DFT results

1. cubic TaCo4Ag (F-43m, no. 216), O_{i}^{0} defect, supercell of 24 atoms: PBEsol density of states within about 0.4 eV of the Fermi level 1.208 states/eV per atom, spin polarisation near the Fermi level -34.51 %, net spin moment of the cell 8.271 μB, largest spin moment on one atom 0.833 μB
2. orthorhombic MnPt3O6 (Cmmm, no. 65), V_{O}^{0} defect (4-fold site), 30-atom host supercell, chemical potentials taken from the elemental phases: r2SCAN+rVV10 (remark: not the ground state) defect formation energy 3.00 eV
3. rhombohedral MgScS2 (R-3m, no. 166), V_{Mg}^{0} defect, 28-atom host supercell, chemical potentials taken from the elemental phases: LDA (remark: doubtful: it includes the strain energy of another functional's geometry) defect formation energy -0.17 eV
4. trigonal Nb5WC3 (P3m1, no. 156), Cr_{W} defect, 1/4 substitution: r2SCAN lattice constant a 3.113 Å, lattice constant c 14.71 Å, mean distance from the doped site to its 3 nearest neighbours 2.043 Å, change in volume per atom -0.655 %
5. Cs3TeO3F3 (R3), N substituting for O, 1 in 9: PBEsol (remark: doubtful) calculated widest gap near the Fermi level 2.223 eV
6. orthorhombic Pt5Zn2Al (Pbam, no. 55): r2SCAN+SOC density of states within about 0.4 eV of the Fermi level 0.367 states/eV per atom
7. monoclinic ScBiO4 (P2/c, no. 13), (001) surface plane, 10.6 Å thick film: r2SCAN surface energy 1.38 J/m2
8. tetragonal Sr2Zn3Ga5 (P-4m2, no. 115): r2SCAN (remark: doubtful) density of states within about 0.4 eV of the Fermi level 0.301 states/eV per atom
9. Mg4CuGa (C2/c), neutral Ga-on-Mg antisite (12-fold site), 24-atom cell, from the pure elements: GAM (remark: doubtful: it includes the strain energy of another functional's geometry) defect formation energy -0.34 eV
10. tetragonal RbAuC2 (P4/mmm, no. 123), (110) surface plane, 15.8 Å thick film: LDA calculated band gap 2.12 eV
11. tetragonal Cu2CdSnTe4 (I-42m, no. 121), Na_{Cu} defect, 1/8 substitution: HSE12s (remark: doubtful) calculated widest gap near the Fermi level 0.904 eV
12. hexagonal Nb2V3Rh (P6_3/mmc, no. 194), Ta_{Nb} defect, 1/12 substitution: HSE06 density of states within about 0.4 eV of the Fermi level 0.689 states/eV per atom
13. orthorhombic IrGe4 (Ccce, no. 68), (001) surface plane, 11.4 Å thick film: HSE06 work function 4.42 eV
14. monoclinic Zr5TiN6 (C2/m, no. 12), V_{Zr}^{0} defect (site 2 of 3), supercell of 36 atoms: r2SCAN mean outward shift of the defect site's first shell of neighbours 0.081 Å, largest shift of a host atom 0.143 Å
15. orthorhombic ordered Ga0.4Al0.6P0.8Sb0.2 (Imm2, no. 44), S_{P} defect (site 3 of 4), 1/12 substitution: r2SCAN calculated widest gap near the Fermi level 0.886 eV, calculated gap between filled and empty levels 0.000 eV
16. orthorhombic Y2Rh2Zn (Immm, no. 71), (100) surface plane, 10.2 Å thick film: HISS calculated band gap 0.00 eV